Simulation summary

Ba2MnIrO6 (space group Fm-3m); HSE06; highest Mn on-site moment magnitude within atom-centered spheres: 4.16 Bohr magnetons; highest Ir on-site moment magnitude within atom-centered spheres: 1.16 Bohr magnetons; highest O on-site moment magnitude within atom-centered spheres: 0.15 Bohr magnetons